As vacancy with extra H near the In-terminated InAs(001)/Al₂O₃ interface, 2.0 Å into the InAs from interface 1, the upper cation-terminated (001) face of InAs against Al2O3 by HSE06 (remark: one site in one model; a nearby site is lower; a lower state of another sort isn't counted; includes a wider rearrangement of the stack; the defect moves or rebonds away from this site; its depth differs with its charge; not checked against measurements) -> binding energy E_b referenced to an isolated H atom, positive for a bound state, with the defect charge unchanged at +1 1.04 eV, energy gain on capture of a neutral H atom from vacuum (Fermi level at the InAs conduction-band minimum, positive if exothermic) 1.59 eV
zinc-blende SiGe, Si-site Cd (CdSi), an ordered alloy, charge 0, spin 1, about C3v symmetry, nucleus: Cd with 4 Ge at 2.50 to 2.60 Å, part of the defect, 2.6 Å from the atom with the most spin by DD-PBE0 on HSE06 geometries (remark: the ground state is unsure; probably depends on the cell's size; the isotropic part lacks core polarization) -> isotropic hyperfine parameter a(¹¹¹Cd) 72.5 MHz, b(¹¹¹Cd) [A∥ = a + 2b] 24.4 MHz
AlN(0001) covered with ¾ F per top-layer Al, recoil ejection of AlF from the surface, kick along the outward normal to the group AlF as a whole with ligands that it shared with its neighbours, which has 3 Al-N, 1 Al-F and 1 F-Al bonds to the surface and whose Al lies 1.69 Å below the highest atom, 1.00 nm² cell at 0 K, one trajectory after a recoil of 13.12 eV, the departing fragment being the kicked atoms with any ligands that hung on them, less any that have broken away by r2SCAN molecular dynamics -> kinetic energy of the departing fragment along the surface normal at t = 7.43 fs 11.11 eV, kinetic energy of the departing fragment along the surface normal at t = 15.93 fs 7.40 eV, kinetic energy of the departing fragment along the surface normal at t = 26.05 fs 4.33 eV, kinetic energy of the departing fragment along the surface normal at t = 38.9 fs 2.13 eV, kinetic energy of the departing fragment along the surface normal at t = 60.97 fs 0.77 eV, kinetic energy of the departing fragment along the surface normal at t = 90.71 fs 0.82 eV
amorphous In-Ga-Zn oxide (In:Ga:Zn = 5:1:3), O atom (bonded to 2 In and 2 Zn; 3.85 Å from the defect) at an O vacancy holding two H (charge +2; as one H on metal and a hydroxyl; the missing O was bonded to 2 In and 2 Zn; nearest metals In at 1.9 Å, Zn at 2.1 Å, Zn at 2.2 Å, In at 2.6 Å and Zn at 3.7 Å) by LAK on r2SCAN geometries (remark: such values missed their lab check; a learned potential made the glass) -> ¹⁷O C_Q -1.81 MHz
amorphous SiO2 with 1.4 free OH per nm², one impact of a neutral 50 eV Ar atom, incident at 75° from the normal, on a line that passes 1.09 Å from O 0.7 Å below the top and 0.87 Å from Si 1.7 Å below the top, slab at 0 K, at the moment of the greatest force on the projectile by r2SCAN molecular dynamics (remark: the total energy wasn't well conserved; one trajectory, not a mean; a learned potential made the glass) -> projectile kinetic energy E_k 23.71 eV
fluorinated ZnO(101̄0) (wurtzite) with F at 11.9 per nm², F atom (bonded to 2 Zn of the surface) of reacted F2 (split into 2 × F (on Zn)), coverage 0.75 per nm² by r2SCAN ΔSCF on r2SCAN+rVV10 geometries (remark: not checked against measurements; the surface is metastable, as it has a lower form; other products may be lower) -> BE(F 1s) − BE(F 1s, F bonded to F in F₂ gas) -5.30 eV, F 1s BE shift due to initial-state effects (reference: F attached to one F in an isolated F₂ molecule) -2.03 eV, ΔBE_final-state(F 1s) relative to F bonded to F in F₂(g) -3.27 eV
gas-phase formation of MoH₃Cl₂ and BH₂Cl from MoH₂Cl₃ and BH₃ via ligand exchange by r2SCAN-D4//ωB97X-D3(BJ) (remark: not checked against measurements) -> enthalpy of reaction at 298 K 3.2 kJ/mol
amorphous In-Ga-Zn oxide (In:Ga:Zn = 5:1:6), O atom (neighbours Ga at 1.85 Å (which has 4 O), Zn at 1.94 Å (4 O), In at 2.14 Å (6 O)), defect-free, quenched sample 7 by LAK ΔSCF on r2SCAN geometries (remark: not checked against measurements; a learned potential made the glass) -> E_B(O 1s) − ⟨E_B(O 1s, defect-free film)⟩ 0.14 eV